the reaction Ir(C2H4)2(Cp)* → Ir(C2H4)2* + (Cp)* on Ir(211) precovered with 1.6 (Cp) per nm², 1.82 nm² cell by harmonic transition-state theory on r2SCAN+rVV10//rev-vdW-DF2 (remark: the same calculation in rev-vdW-DF2 missed its lab check on clean surfaces' barriers; the barrier may be too high, as the path starts above the reactants' lowest state; the saddle has no imaginary mode on a rigid slab; may be too fast, as any rise to the separated fragments isn't counted) -> log10 of the reaction probability per collision from the gas (300 °C, if the layer doesn't block it) 0.0
elementary step HCOOH* → CHOH* + O* on CO-covered Ru(10-15) with 8.9 preadsorbed CO per nm², 1.35 nm² of surface per periodic cell by harmonic transition-state theory on optB88-vdW//rev-vdW-DF2 (remark: the same calculation in rev-vdW-DF2 missed its lab check on clean surfaces' barriers; the barrier may be too high, as the path starts above the reactants' lowest state; the layer rearranges into a higher form than its reference, and a lower one may exist; the search may have missed a lower arrangement of the layer) -> log10 of the reaction probability per collision from the gas (300 °C, if the layer doesn't block it) -9.8
the reaction (CH3)2NNH2* → N(CH3)2* + NH2* on Mo(110) precovered with 2.3 acac per nm², 1.75 nm² cell, acac: acetylacetonate by harmonic transition-state theory on rev-vdW-DF2 (remark: this method missed its lab check on clean surfaces' barriers; the layer has a lower arrangement that the search missed; any barrier to entering the layer is left out; may be too fast, as any rise to the separated fragments isn't counted) -> log10 of the reaction probability per collision from the gas (300 °C, if the layer doesn't block it) 0.0
the reaction Rh(Me-amd)(CO)2* → Rh(Me-amd)(CO)* + CO* on Rh(111) precovered with 5.1 C2H5 per nm², 1.57 nm² cell, Me-amd: N,N'-dimethylacetamidinate by harmonic transition-state theory on RPBE//rev-vdW-DF2 (remark: any barrier to entering the layer is left out; may be too fast, as any rise to the separated fragments isn't counted) -> log10 of the reaction probability per collision from the gas (300 °C, if the layer doesn't block it) -24.1